* Ru4Pd4Ni [#139]: MACE-MPA-0 (machine-learned potential) stiffness matrix element C44 125.3 GPa, ν_VRH 0.289, polycrystalline longitudinal elastic wave velocity vl 5.285 km s⁻¹, transverse wave speed cT in a polycrystalline solid 2.880 km s⁻¹, elastic Debye temperature θD 394.0 K
* Ti4CuAl [#123]: EAM (force field) stiffness matrix element C44 50.89 GPa, ν_VRH 0.357, polycrystalline longitudinal elastic wave velocity vl 4.906 km s⁻¹, transverse wave speed cT in a polycrystalline solid 2.313 km s⁻¹, elastic Debye temperature θD 303.1 K
* Ni7GeAs2 [#139]: MACE-MPA-0 (machine-learned potential) stiffness matrix element C44 83.98 GPa, ν_VRH 0.362, polycrystalline longitudinal elastic wave velocity vl 5.362 km s⁻¹, transverse wave speed cT in a polycrystalline solid 2.492 km s⁻¹, elastic Debye temperature θD 357.4 K
* IrCo4Al5 [#123]: PET-OMat-S (machine-learned potential) stiffness matrix element C44 132.7 GPa, ν_VRH 0.259, polycrystalline longitudinal elastic wave velocity vl 6.478 km s⁻¹, transverse wave speed cT in a polycrystalline solid 3.697 km s⁻¹, elastic Debye temperature θD 533.4 K
* RhRu6Pt [P-6m2]: PET-OMat-S (machine-learned potential) stiffness matrix element C44 114.2 GPa, ν_VRH 0.287, polycrystalline longitudinal elastic wave velocity vl 5.928 km s⁻¹, transverse wave speed cT in a polycrystalline solid 3.237 km s⁻¹, elastic Debye temperature θD 445.9 K
* HfTaNbN3 [#156]: PET-OMat-S (machine-learned potential) stiffness matrix element C44 160.4 GPa, ν_VRH 0.368, polycrystalline longitudinal elastic wave velocity vl 5.720 km s⁻¹, transverse wave speed cT in a polycrystalline solid 2.610 km s⁻¹, elastic Debye temperature θD 391.7 K
* Ni3PtCu3 [#160]: EAM (force field) stiffness matrix element C44 52.99 GPa, ν_VRH 0.320, polycrystalline longitudinal elastic wave velocity vl 4.463 km s⁻¹, transverse wave speed cT in a polycrystalline solid 2.297 km s⁻¹, elastic Debye temperature θD 336.6 K
* ZnAlNSe [#160]: r2SCAN stiffness matrix element C44 42.31 GPa, ν_VRH 0.283, polycrystalline longitudinal elastic wave velocity vl 6.208 km s⁻¹, transverse wave speed cT in a polycrystalline solid 3.415 km s⁻¹, elastic Debye temperature θD 453.9 K
* TiW2Re4 [#107]: PET-MAD-S 1.6 (machine-learned potential) stiffness matrix element C44 114.1 GPa, ν_VRH 0.326, polycrystalline longitudinal elastic wave velocity vl 4.426 km s⁻¹, transverse wave speed cT in a polycrystalline solid 2.248 km s⁻¹, elastic Debye temperature θD 302.8 K
* ordered Cd0.5Zn0.5Se0.25Te0.75 [#156]: Stillinger-Weber (force field) stiffness matrix element C44 20.47 GPa, ν_VRH 0.311, polycrystalline longitudinal elastic wave velocity vl 3.715 km s⁻¹, transverse wave speed cT in a polycrystalline solid 1.947 km s⁻¹, elastic Debye temperature θD 209.9 K
* TlGeS3 [P-31m]: rev-vdW-DF2 stiffness matrix element C44 6.32 GPa, ν_VRH 0.296
* CrNiCo4Al2 [#166]: SevenNet-0 (machine-learned potential) stiffness matrix element C44 50.41 GPa, ν_VRH 0.356, polycrystalline longitudinal elastic wave velocity vl 5.885 km s⁻¹, transverse wave speed cT in a polycrystalline solid 2.781 km s⁻¹, elastic Debye temperature θD 414.3 K
* Fe2AsI [R3m]: MACE-MPA-0 (machine-learned potential) stiffness matrix element C44 6.29 GPa, ν_VRH 0.369, polycrystalline longitudinal elastic wave velocity vl 3.013 km s⁻¹, transverse wave speed cT in a polycrystalline solid 1.373 km s⁻¹, elastic Debye temperature θD 161.2 K
* CaMoSe4 [#88]: PET-MAD-S 1.6 (machine-learned potential) stiffness matrix element C44 13.30 GPa, ν_VRH 0.339, polycrystalline longitudinal elastic wave velocity vl 3.486 km s⁻¹, transverse wave speed cT in a polycrystalline solid 1.722 km s⁻¹, elastic Debye temperature θD 191.4 K
* Fe7Pd [#139]: SevenNet-0 (machine-learned potential) stiffness matrix element C44 53.72 GPa, ν_VRH 0.399, polycrystalline longitudinal elastic wave velocity vl 5.008 km s⁻¹, transverse wave speed cT in a polycrystalline solid 2.051 km s⁻¹, elastic Debye temperature θD 298.9 K
* MgTiIrAl [#216]: HSE06 stiffness matrix element C44 129.2 GPa, ν_VRH 0.284, polycrystalline longitudinal elastic wave velocity vl 5.849 km s⁻¹, transverse wave speed cT in a polycrystalline solid 3.210 km s⁻¹, elastic Debye temperature θD 433.6 K